Calculated properties

We ran r²SCAN on Ge1 Te1 [R3m] (polar rhombohedral structure, in biaxial tension in (11-20), equal strains in the plane, free along its normal) and found that its length of the most stretched Ge–Te bond at 0% biaxial strain is 3.297 Å, its length of the most stretched Ge–Te bond at 0.8% biaxial strain is 3.335 Å, its length of the most stretched Ge–Te bond at 2% biaxial strain is 3.396 Å, its length of the most stretched Ge–Te bond at 4% biaxial strain is 3.497 Å and its length of the most stretched Ge–Te bond at 6% biaxial strain is 3.591 Å.